[r²SCAN] AlB2 [P6/mmm], (10-11) surface, 14.2 Å film (remark: doubtful): work function Φ = 4.37 eV
[HSE06] tetragonal Co5CuGa4 [P4/mmm], (110) face, 8.0 Å thin film: calculated energy gap = 0.00 eV
[r²SCAN] monoclinic Rh4NiZn [C2/m], (010) face, 3.9 Å thin film: magnetization M = 0.74 Bohr magnetons per atom
[HSE03] rhombohedral MgCd3S2Se2 [R3m], (11-20) face, 8.4 Å thin film: E_vac − E_CBM = 3.89 eV
[LDA] KNaMg2P2 [P4mm], neutral P vacancy (site 1 of 2), 24-atom cell (remark: doubtful: the moment doesn't fit the electron count, so bands are partly filled on this k-mesh): M_tot per cell = 0.685 μ_B, largest atomic spin magnetic moment = 0.025 μ_B
[r²SCAN] Sc6RuCo [I4/mmm] (remark: doubtful): elastic stiffness coefficient c44 = 45.63 GPa, Poisson's ratio (Voigt–Reuss–Hill average) = 0.277, polycrystalline longitudinal elastic wave velocity vl = 5.404 km s⁻¹, aggregate shear-wave velocity VS = 3.001 km s⁻¹, Debye characteristic temperature from elastic data = 362.1 K
[GGA-PBEsol] hexagonal ZrTiB4 [P6/mmm], Nb-for-Ti substitution, 25% Nb doping: electronic density of states near the Fermi level (within about 0.4 eV) = 0.158 states/eV per atom
[GGA-PBEsol] Hf3AlCN [P-3m1], neutral Hf interstitial, 48-atom cell: electronic density of states near the Fermi level (within about 0.4 eV) = 0.355 states/eV per atom
[r²SCAN] MnFe2F8 [I-42m], (101) surface, 8.7 Å film (remark: not the ground state): magnetization M = 1.36 Bohr magnetons per atom
[HSE06] Co3Ga, (100) film, about 7 Å thick, with tin in place of the outermost gallium (remark: doubtful): work function Φ = 4.25 eV
[r2SCAN-L] tetragonal TiWMo2Si8 [P4/mmm], Fe-for-Mo substitution, substituted fraction x = 1/8: electronic density of states near the Fermi level (within about 0.4 eV) = 0.248 states/eV per atom
[PBEsol+DMFT] D03 Fe3Si: maximum long-time d-shell magnetic moment in the paramagnetic phase = 2.359 μ_B, largest instantaneous d-electron local moment = 2.619 μ_B
[r²SCAN] rhombohedral Sc2Te3 [R-3c], (0001) face, 13.2 Å thin film: E_vac − E_CBM = 5.06 eV
[r²SCAN] tetragonal TiW7 [P4/mmm], Hf-for-Ti substitution, substituted fraction x = 1/4: unit cell dimension a = 4.485 Å, c-axis lattice parameter = 6.346 Å, ⟨d⟩ from the doped site to its 8 NNs = 2.779 Å, atomic volume change ΔΩ/Ω0 = 0.816 %
[LDA] monoclinic Sn4GeS5Se5 [Cm], sheet, 2 layers thick (remark: doubtful): ionization potential (IP) = 6.44 eV
[SevenNet-l3i5 (machine-learned potential)] La2YSb3O8I2 [I4mm]: aggregate shear-wave velocity VS = 2.110 km s⁻¹, Debye characteristic temperature from elastic data = 261.7 K
[r²SCAN] orthorhombic AuAg [Imma], (001) face, 16.2 Å thin film: work function Φ = 4.61 eV
[HISS+SOC] tetragonal InAl4Sb5 [I-4]: calculated energy gap = 1.69 eV
[HSE06] monoclinic Ga5Al3P2As6 [Pm], neutral antisite Ga on the P sublattice (next to 2 Al and 2 Ga), 32-site supercell: calculated largest gap near EF = 0.672 eV, calculated energy separation between the highest filled and lowest empty states = 0.000 eV
[HSE06] Ag3ZnIn3 [P63/mmc] (remark: doubtful: it includes the strain energy of another functional's geometry): E_f = 0.01 eV per atom
[HSE06] hexagonal Ti4CuGaN2 [P-6m2]: electronic density of states near the Fermi level (within about 0.4 eV) = 0.365 states/eV per atom
[LDA] cubic CaGa2O4 [Fd-3m], Cd-for-Ca substitution, substituted fraction x = 1/4 (remark: doubtful: it includes the strain energy of another functional's geometry): substitutional energy = 3.76 eV
[r²SCAN] CaIrO3-type MgGeO3, Ta-for-Mg substitution, substituted fraction x = 1/6: unit cell dimension a = 3.168 Å, lattice constant b = 9.771 Å, c-axis lattice parameter = 7.020 Å, ⟨d⟩ from the doped site to its 8 NNs = 2.145 Å, atomic volume change ΔΩ/Ω0 = 16.20 %
[LDA] Ni8Al [I4/mmm], (001) surface, 5.2 Å film (remark: doubtful: it includes the strain energy of another functional's geometry): surface formation energy = 3.20 J/m2